Computed values

## tetragonal vanadium arsenide (#109)
r2SCAN+rVV10 results
modulus of elasticity in shear: 90 GPa
modulus of elasticity in tension: 212 GPa

## Bi24V2O41 (C2)
r²SCAN results
modulus of elasticity in shear: 28 GPa
modulus of elasticity in tension: 72 GPa

## AgCr2Se4 (R-3m)
r²SCAN results
modulus of elasticity in shear: 13 GPa
modulus of elasticity in tension: 35 GPa

## cubic Cu$_{4}$MgSn (#216)
r²SCAN results
modulus of elasticity in shear: 65 GPa
modulus of elasticity in tension: 164 GPa

## monoclinic Al$_{3}$CuN$_{5}$P (#4)
r²SCAN results
modulus of elasticity in shear: 121 GPa
modulus of elasticity in tension: 305 GPa

## hexagonal As$_{2}$Au$_{2}$CaRb (#194)
r²SCAN results
modulus of elasticity in shear: 22 GPa
modulus of elasticity in tension: 58 GPa

## orthorhombic MoOsRe$_{2}$Zr$_{2}$ (#63)
r²SCAN results
modulus of elasticity in shear: 60 GPa
modulus of elasticity in tension: 168 GPa

## rhombohedral germanium selenide (#166)
r2SCAN+D4 results
modulus of elasticity in shear: 21 GPa
modulus of elasticity in tension: 51 GPa

## orthorhombic O$_{6}$PbTi$_{2}$ (#60)
r2SCAN+rVV10 results
modulus of elasticity in shear: 77 GPa
modulus of elasticity in tension: 203 GPa

## W3MoC4 (Fmm2)
r²SCAN results
modulus of elasticity in shear: 285 GPa
modulus of elasticity in tension: 689 GPa

## ThPt3Be2 (P6/mmm)
GGA-PBEsol results
modulus of elasticity in shear: 92 GPa
modulus of elasticity in tension: 237 GPa

## tetragonal RuV$_{6}$W (#139)
r²SCAN results
modulus of elasticity in shear: 86 GPa
modulus of elasticity in tension: 228 GPa

## monoclinic AsO$_{5}$Sb (#14)
r2SCAN+rVV10 results
modulus of elasticity in shear: 54 GPa
modulus of elasticity in tension: 132 GPa

## monoclinic AgHfRbSTe$_{2}$ (#11)
r²SCAN results
modulus of elasticity in shear: 18 GPa
modulus of elasticity in tension: 45 GPa

## cubic AsB$_{4}$P$_{3}$ (#215)
r2SCAN+rVV10 results
modulus of elasticity in shear: 164 GPa
modulus of elasticity in tension: 369 GPa

## Ta5B2C4 (Immm)
r²SCAN results
modulus of elasticity in shear: 105 GPa
modulus of elasticity in tension: 283 GPa

## TmAu2Cd (Fm-3m)
r²SCAN results
modulus of elasticity in shear: 28 GPa
modulus of elasticity in tension: 77 GPa

## orthorhombic potassium metagallate (#61)
r²SCAN results
modulus of elasticity in shear: 32 GPa
modulus of elasticity in tension: 83 GPa

## Gd7Cu16ZnO32 (P1)
r2SCAN+U results
modulus of elasticity in shear: 60 GPa
modulus of elasticity in tension: 160 GPa

## Rb4Sr2ZrNbO7N (Pc)
r2SCAN+rVV10 results
modulus of elasticity in shear: 41 GPa
modulus of elasticity in tension: 103 GPa

## tetragonal BiTaW$_{4}$ (#129)
r²SCAN results
modulus of elasticity in shear: 45 GPa
modulus of elasticity in tension: 113 GPa

## tetragonal Ag$_{8}$O$_{27}$Ru$_{8}$ (#115)
r2SCAN+U results
modulus of elasticity in shear: 81 GPa
modulus of elasticity in tension: 205 GPa

## ScSb5O14 (P21)
r²SCAN results
modulus of elasticity in shear: 92 GPa
modulus of elasticity in tension: 232 GPa

## tetragonal FeNi$_{2}$Sb (#129)
r²SCAN results
modulus of elasticity in shear: 26 GPa
modulus of elasticity in tension: 68 GPa